Within PBE, Y$_2$Al$_3$BN$_6$ [Cm] (at a pressure of 3 GPa) is found to have a lattice parameter a of 12.16 angstrom, a b of 3.146 angstrom, a lattice parameter c of 7.618 angstrom, a D$_{calc}$ of 4.035 g/cm3, an average nearest-neighbor distance of 1.832 angstrom and a shortest Al–X distance (X in the first shell) of 1.841 angstrom.